DFT results

Formula & System & Functional & Remark & Result \\
\hline
low-density a-InGaZnO₄ (ρ = 4.75 g/cm³) & O atom (bonded to 2 Ga and 1 Zn; 3.68 Å from the defect) at an O vacancy holding two H (charge +2; as one H on metal and a hydroxyl; the missing O was bonded to 2 In and 1 Ga; nearest metals Ga at 1.7 Å, In at 2.0 Å, In at 2.4 Å, Ga at 3.3 Å and Zn at 3.8 Å) & DFT-r2SCAN & such values missed their lab check; a learned potential made the glass & ¹⁷O QCC (C_Q) 5.19 MHz; quadrupole asymmetry parameter η 0.57 \\
amorphous InGaZnO_x (In/Ga/Zn molar ratio 2/3/1) & O atom (bonded to 2 Ga and 1 Zn at 1.89 to 1.97 Å), defect-free, melt-quenched sample 2 & LAK on r²SCAN geometries & such values missed their lab check; a learned potential made the glass; the sign means little, as η is near 1 & ¹⁷O QCC (C_Q) -4.30 MHz \\
amorphous InGaZnO_x (In/Ga/Zn molar ratio 1/1/2) & O atom (bonded to 4 Zn at 1.90 to 2.05 Å), defect-free, melt-quenched sample 5 & HSE06 on r²SCAN geometries & such values missed their lab check; a learned potential made the glass & ¹⁷O QCC (C_Q) -0.86 MHz \\
amorphous InGaZnO_x (In/Ga/Zn molar ratio 2/2/1) & O atom (bonded to 1 In, 1 Ga and 2 Zn at 1.85 to 2.63 Å), defect-free, melt-quenched sample 4 & HSE06 on r²SCAN geometries & such values missed their lab check; a learned potential made the glass & ¹⁷O QCC (C_Q) -3.70 MHz \\